Computed values

Q: What does PBEsol on rescaled r2SCAN geometries give for (111) cleavage through a layer of interstitial C in cobalt disilicide (CoSi2) [Fm-3m, cubic] (fluorite lattice, C sheet at 2.05 per nm² = 1 per 4 2D primitive cells, neutral cell, interplanar spacing at the cut 1.53 Å, Si termination on both cleaved faces) (remark: not checked against measurements)?
A: The change in the relaxed work of separation per C atom (its segregation energy from the crystal to the new surface, negative if it embrittles) is -0.95 eV, the relative change in the relaxed work of separation (from the pure crystal's) is -9.1 % and the relaxed work of separation (both faces together) is 3.11 J/m².